Simulation summary

crystal & case & method & remark & RA_↑ [fΩ m²] & spin-down specific resistance [fΩ m²] \\
\hline
Cl-decorated interface (11.3 Cl/nm²) between two (110)-oriented C11b MoSi$_2$ crystals & written bottom/top, parallel close-packed rows & LDA + Landauer transport & the same calculation in r2SCAN missed its lab check on sharp joins of pure metals; an idealized interface; sensitive to the cell, as the crystal has few channels & 176 & 126 \\
the Σ9 (114)[1-10] symmetric tilt grain boundary in rock-salt HfN & - & PBEsol + Landauer transport & the same calculation in r2SCAN missed its lab check on pure metals' clean boundaries; its magnetic state is unsure & 4.44 & 4.43 \\
cobalt on the Al sublattice at the Σ3 (112)[1$\bar{1}$0] symmetric tilt grain boundary in NiAl with the CsCl structure & 2.49 solutes per nm² of boundary & r²SCAN + Landauer transport & this method missed its lab check on pure metals' clean boundaries; the functionals differ widely on the added resistance; what a magnetic solute adds depends strongly on the functional; may not be converged & 0.649 & 0.914 \\
the hcp Ti(0001) / C54 TiSi2(001) junction & listed from the bottom up, matched at 19:7 surface cells, strained by up to 0.9%, each crystal's close-packed rows turned from the last one's by 11°, with a the shortest axis and c the longest & PBEsol + Landauer transport & the same calculation in r2SCAN missed its lab check on sharp joins of pure metals; an idealized interface; may not be converged; its magnetic state is unsure & 6.89 & 6.90 \\